compound & space group & system & method & result & measured \\
\hline
pyrochlore Ru2Y2O7 & - & - & r²SCAN+DMFT at 600 K & magnetic-ion share of the DOS at whichever edge of that gap has the smaller share 0.00 % & - \\
tetragonal VFeSbO6 & P4_2nm & - & r²SCAN+U & ΔEf -1.96 eV per atom & - \\
orthorhombic molybdenum rhodium phosphide (MoRhP) & Pnma & (210) slab & DFT-r2SCAN & E_vac − EF 4.63 eV & - \\
cubic Mg6GeO8 & Fm-3m & - & DFT-HSE06 & calculated min. direct gap 6.23 eV; mass density 3.91 g/cm³; energy above the convex hull of competing phases 10 meV per atom & - \\
thortveitite-type In2Si2O7 & - & - & r²SCAN+rVV10 & bulk elastic modulus 173 GPa & - \\
zircon-type VScO4 & I4_1/amd & - & DFT-r2SCAN & mass density 3.78 g/cm³; energy above the convex hull of competing phases -55 meV per atom; energy of cohesion 6.48 eV per atom & density = 3600 kg/m³ \\
cubic ZrCoF6 & - & - & DFT-r2SCAN & ΔEf -3.34 eV per atom & - \\
cubic titanium tin fluoride (TiSnF6) & Fm-3m & - & DFT-r2SCAN & mass density 3.01 g/cm³; energy above the convex hull of competing phases 49 meV per atom; energy of cohesion 4.81 eV per atom & - \\
cubic intermetallic PaPd2Sn & Fm-3m & - & DFT-r2SCAN & average volume per atom 20.0 Å³/atom & - \\
rhombohedral calcium magnesium telluride (Ca3MgTe4) & R-3m & (01-15) slab & DFT-r2SCAN & specific surface energy 0.41 J/m² & - \\
half-Heusler PdYSb & - & (110) slab & DFT-r2SCAN & specific surface energy 1.25 J/m² & - \\
trigonal AlGeP & P3m1 & - & DFT-r2SCAN & average volume per atom 21.4 Å³/atom & - \\